Calculated properties

penetration of atomic sulfur into the scandium-terminated (010) surface of ScSi (axes c < a < b, 1.7 S atoms/nm², from its most stable site up to 2.15 Å deep to that 2.15 to 4.3 Å deep) was studied in BEEF-vdW on rescaled rev-vdW-DF2 geometries (remark: not checked against measurements; run without spin, though it may be magnetic; metastable, as a structure with a displaced host atom lies over 1 eV lower; a whole plane shifted sideways, so it may depend on the slab's size; a lower route may have been missed; the saddle leads to a state with a displaced host atom; not the effective barrier, as the route passes a lower minimum that would trap the atom), where its saddle-point energy relative to the initial site, ZPE not included equals 0.02 eV.
outward diffusion of Cl at the Si-terminated TaSi2(10-12) surface (1.0 Cl atoms/nm², from its most stable site up to 2.15 Å deep to that on the surface) was studied in BEEF-vdW on rescaled rev-vdW-DF2 geometries (remark: not checked against measurements; a host atom moved far off its site; metastable, as a structure with a displaced host atom lies over 1 eV lower; the saddle leads to a state with a displaced host atom; not the effective barrier, as the route passes a lower minimum that would trap the atom), where its saddle-point energy relative to the initial site, ZPE not included equals 0.09 eV.